Cu(NO3)2 (space group Pbca) by r2SCAN+U+rVV10 → computed lowest direct bandgap 2.15 eV
Ga2 Se16 Sn2 Sr6 Zn3 (space group I213, #199) by r2SCAN+rVV10 → shear modulus G 20 GPa, modulus of elasticity 52 GPa
Ge1 Hg6 S8 (space group P-42m, #111) by r2SCAN+rVV10 → B_0 49 GPa
Ba4 O9 Ti2 (space group Pmma, #51) by r2SCAN+rVV10 → shear modulus G 53 GPa, modulus of elasticity 135 GPa
SrAu (space group Cmcm) by r2SCAN+rVV10, with faces that a learned potential relaxed and DFT didn't → E_f (5 nm NP, from slabs relaxed by MLIP, not DFT) -0.618 eV atom⁻¹
Ce1 Se6 Tb3 (space group R3, #146) by HSE06 hybrid DFT (remark: 4f levels left out) → computed band gap 2.92 eV
Mg2PdAu5Zn2Al2 (space group P-3m1), (01-13) surface by r2SCAN meta-GGA (remark: perhaps lowered by a distortion) → surface energy 0.89 J/m²
Ir1 Os3 (space group Pmmn, #59), (012) surface plane by r2SCAN meta-GGA → workfunction 5.34 eV
Ca3 Dy2 Na1 Ru6 Si6 (space group P4mm, #99) by r2SCAN meta-GGA → density ρ 5.58 g/cm^3, formation energy ΔE_cp relative to the most competing phases 18 meV atom⁻¹, Fermi-level density of states 0.46 per eV per atom
Hg1 Li2 Se4 Si1 (space group P21, #4) by r2SCAN+rVV10 → shear modulus G 14 GPa, modulus of elasticity 38 GPa
Ca1 Ge3 Mg1 (space group Pm-3n, #223), (211) surface plane by r2SCAN meta-GGA → workfunction 3.42 eV
Ca1 Ge1 Na1 Nd3 S4 (space group Cm, #8), (20-3) surface plane by r2SCAN meta-GGA (remark: may be polar) → surface energy 0.58 J/m²
MgZnAl4O8 (space group R3m) by an optimally tuned hybrid (PBE-based, with a spin-orbit correction) → computed direct–fundamental bandgap difference (optimally tuned hybrid functional) 0.00 eV
Mn1 Na1 Te2 (space group P-3m1, #164) by r2SCAN meta-GGA → atomic volume 27.1 Å^3/atom
Au8 Ca1 Pd4 (space group I4/mmm, #139) by r2SCAN meta-GGA → density ρ 14.36 g/cm^3, formation energy ΔE_cp relative to the most competing phases 32 meV atom⁻¹, cohesive energy (E_coh) 3.79 eV atom⁻¹, Fermi-level density of states 0.34 per eV per atom
Cd3 Mg2 O6 Zn1 (space group C2/m, #12) by r2SCAN meta-GGA → heat of formation -1.83 eV atom⁻¹
hexagonal NbSi2, (22-43) surface plane by r2SCAN meta-GGA → workfunction 4.40 eV; vs measured: NbSi2 (P6222): work function = 4.19 eV (298 K)
Pa (space group Fm-3m), no spin by r2SCAN meta-GGA → B_0 98 GPa; vs measured: Pa (Pa-I, body-centered tetragonal, I4/mmm): bulk modulus = 118 GPa (298 K, isothermal, Birch-Murnaghan fit, high-pressure X-ray diffraction)
Cr1 Nb5 Se8 (space group Pm, #6) by r2SCAN meta-GGA → heat of formation -0.94 eV atom⁻¹
Cd3ZnO4 (space group R-3m) by r2SCAN meta-GGA → r2SCAN-calculated ε_inf 5.61
Ga2 K1 Na1 O4 (space group I-4, #82), Mg at the Ga position by r2SCAN, against HSE06's band edges → acceptor ionization energy ΔE_A from the valence band edge 1.79 eV, deepest defect level measured from the nearest band edge 1.79 eV
Ba1 Bi2 O6 (space group P-31m, #162) by HSE06 hybrid DFT → heat of formation -1.32 eV atom⁻¹
Al1 Cu1 O6 Sc2 Zn1 (space group P2/m, #10) by r2SCAN meta-GGA → magnetic moment 0.00 μB/atom
Ba5 O14 Ta4 (space group Amm2, #38) by r2SCAN meta-GGA → magnetic moment 0.00 μB/atom
Lu7ScHf6N14 (space group R-3), neutral N vacancy by r2SCAN meta-GGA → change in net magnetic moment per vacancy 0.00 Bohr magnetons
Ba2 Pa1 Sb3 (space group C2/m, #12) by r2SCAN+rVV10 → magnetic moment 0.00 μB/atom
Ag3 Li1 O12 Ta4 (space group R3, #146), (10-14) surface plane by r2SCAN meta-GGA → surface energy 1.05 J/m²
Ge2 Nb1 O6 Ti1 (space group P1, #1) by r2SCAN meta-GGA → largest atom-resolved magnetic moment 0.34 Bohr magnetons, magnetization 0.00 T, lowest energy among non-FM spin configurations, referenced to FM -10 meV per magnetic atom
Al2 As3 In1 (space group Pmn21, #31) by r2SCAN+rVV10 → magnetic moment 0.00 μB/atom
Ge1 Si2 Ti3 (space group Pnma, #62) by r2SCAN meta-GGA → shear modulus G 97 GPa, modulus of elasticity 238 GPa
RbNaCa2I6 (space group P-31m) by r2SCAN+rVV10 → magnetic moment 0.00 μB/atom
Ti3Os5Ge2 (space group P4/mbm) by r2SCAN meta-GGA → magnetic moment 0.00 μB/atom